a-HfO₂/a-InGaZnO₄ interface with a nearby oxygen vacancy, 4.3 Å from interface 1 in a-HfO₂, coordinated by 3 Hf; HISS (remark: one site in one model; shallow levels aren't counted; a nearby site is lower; a lower state of another sort isn't counted; includes a wider rearrangement of the stack; a lower structure may be missing); equilibrium charge state over the entire bandgap of amorphous InGaZnO₄ 2 e
an O vacancy near the interface of amorphous SiO2 on amorphous InGaZnO4, 5.6 Å into the amorphous SiO2 from interface 1, at a site bonded to 2 Si; HISS (remark: one site in one model; shallow levels aren't counted); equilibrium charge state over the entire bandgap of amorphous InGaZnO₄ 2 e